Calculated properties

carborundum (P3m1) was studied in DFT-PBEsol, where its conduction-band effective mass equals 0.35 m_e. Experiment gives SiC (alpha, wurtzite, P63mc) an electron mass of 0.6 m_e (300 K). Within DFT-PBEsol, B3N2P (I-4m2) is found to have a conduction-band effective mass of 0.41 m_e.